When the decomposition of surface-bound CH2C(O)O to surface-bound CHC(O)O and hydrogen adatom on Rh(100) is calculated with RPBE//rev-vdW-DF2, the activation energy from the adsorbed reactant is 0.65 eV.
We ran r2SCAN+rVV10//rev-vdW-DF2 on the reaction Ir(MeCp)(cod)* → Ir(cyclo[CCH2CH2CHCHCH2CH2CH])(MeCp)* + H* on Ir(211) (cod: 1,5-cyclooctadiene) (remark: the same calculation in rev-vdW-DF2 missed its lab check; an adsorbate's ring lies on the surface, and has nearly left its metal) and found that its activation energy from the adsorbed reactant is 0.28 eV.
We ran RPBE//rev-vdW-DF2 on the reaction Mo(CH2CHCH2)Cp(CO)2* → MoCp(CO)2* + CH2CHCH2* on Mo(321) precovered with 1.8 CH2CHCH2 per nm² (A = 1.67 nm²) (remark: the layer rearranges into a higher form than its reference, and a lower one may exist; an adsorbate's ring lies on the surface, and has nearly left its metal; the barrier may be far too high, as the path may not begin at the reactant's lowest pose; the search may have missed a lower arrangement of the layer; the saddle is mainly another motion than the bond's breaking) and found that its activation energy from the adsorbed reactant is 0.65 eV.